crystal, space group, case, functional, net magnetic moment μ [Bohr magnetons per atom]
calcium ferrate(VI), I-4, in the CaRuO4 lattice, r2SCAN, 0.00
InPbCrF6, P3, -, HSE06, 0.33
TiNiCo5, P4/mmm, -, AM05, 1.08
Co7Al2, P-3m1, -, OFR2, 1.11